{"compound": "amorphous phase of In-Ga-Zn-O with 3:2:1 cation stoichiometry", "system": "O atom (bonded to 3 In and 1 Ga; 2.99 Å from the defect) at interstitial H (charge -1; as a hydroxyl; nearest metals In at 2.6 Å, Zn at 2.6 Å, In at 2.7 Å, Ga at 2.8 Å and Ga at 3.0 Å)", "method": "r2SCAN", "remark": "not checked against measurements; a learned potential made the glass; it may ionize in a larger cell; metals trap two of the electrons, and in HSE06 such forms are almost never as stable as charge +1; without the cell's charged background, about 0.2 eV higher per unit of positive charge; with the core hole its sign may differ", "ΔEB(O 1s, initial state) with respect to the pristine-film O average [eV]": -0.20, "change in the atom's initial-state O 1s binding energy on introducing the defect [eV]": -0.12}
{"compound": "α-Al2O3", "system": "C(O) center, overall spin moment 1 μB when the defect charge is +3, 0 μB when it is +2", "method": "DD-r2SCAN", "remark": "it has rearranged away from the named sites; such values missed their lab check", "vertical optical emission energy, conduction band to defect, charge +3 before capture [eV]": 4.83, "vertical photoionisation energy for electron release from charge state +2 [eV]": 8.52, "vertical emission energy for radiative hole capture at charge state +2 [eV]": 1.63, "vertical absorption energy for exciting a valence band electron to the defect at charge +3 [eV]": 5.32}
{"compound": "β-Si3N4(0001) with 6.0 NH2 and 6.0 NH per nm²", "system": "reaction N-H* + SnMe4 → N-SnMe3* + CH4 (first ligand exchange), 1.50 nm² cell", "method": "HSE06-D3(BJ)//r2SCAN+rVV10 with a CCSD(T) cluster correction", "remark": "not checked against measurements", "energy change on reactant adsorption (adsorbed minus separated) [eV]": -0.55, "ΔE_rxn (separated reactants → separated products) [eV]": -0.80, "relative energy of the adsorbed product state before desorption (separated reactants = 0) [eV]": -0.97, "desorption energy of the gas-phase product [eV]": 0.17}
{"compound": "pristine Au(111)", "system": "Cl atom (in Cl3Ti; bonded to Ti; one of 3 alike) of the adsorbed product of the step TiCl4 → TiCl3* + Cl*, 0.86 nm⁻² coverage", "method": "RPBE ΔSCF on r2SCAN+rVV10 geometries", "remark": "its lab check passed, but had no case like this; the real surface's full reconstruction is left out; the product may have lower forms", "Cl 2p3/2 binding energy (referenced to the Fermi level, calibrated to one measured line) [eV]": 198.24}
{"compound": "amorphous phase of In-Ga-Zn-O with 4:2:3 cation stoichiometry", "system": "O atom (neighbours Ga at 1.84 Å (which has 4 O), Ga at 1.86 Å (4 O), In at 2.12 Å (6 O)), quenched structure 5, no defects, broadening of 1 eV, energy axis shifted so the ZnO peak matches experiment", "method": "LAK with a full core hole on r2SCAN geometries", "remark": "such values missed their lab check; a learned potential made the glass", "rising-edge energy at 0.25 Mb in the O K-edge absorption spectrum [eV]": 532.54, "center of mass of the O K-edge XAS spectrum between 528 and 548 eV [eV]": 538.73, "location of the 1st of 2 maxima in the O K-edge absorption cross-section [eV]": 534.0, "position of the 2nd of 2 oxygen K-edge absorption peaks [eV]": 538.1}
{"compound": "rhombohedral LaAlO3", "space_group": "R-3c", "system": "Co(Al) center, most stable configuration of each charge state", "method": "DD-r2SCAN", "remark": "rough, as the host's stress is far from linear; not checked against measurements", "pressure coefficient of ε(0/-1) − EV [meV/GPa]": 52, "pressure derivative of the (0/-1) level depth below the conduction-band minimum [meV/GPa]": -61}
{"compound": "Mo(cyclo[CCHCHCHCHCH]) adsorbed on Si-terminated Mo3Si(110) precovered with 17.7 Si per nm²", "system": "supercell area of 1.35 nm²", "method": "rev-vdW-DF2", "remark": "the surface itself rearranges; the layer rearranges into a lower form than its reference; the search may have missed a lower arrangement of the layer", "q_ads (Bader) [e]": -0.40, "adsorption-induced work function shift Δφ [eV]": -0.81, "highest harmonic vibrational frequency of the adsorbate [cm^-1]": 3116}
{"compound": "CoCp(CO)2 adsorbed on Si0.5Ge0.5(100), with OH on each dimer's Si and H on its Ge, on alternate sides of the row", "system": "molecular adsorption, coverage 0.82 nm⁻²", "method": "rev-vdW-DF2//r2SCAN+rVV10", "remark": "not checked against measurements; one random arrangement of the alloy", "electronic adsorption energy ΔE_ads, exothermic negative [eV]": -0.63}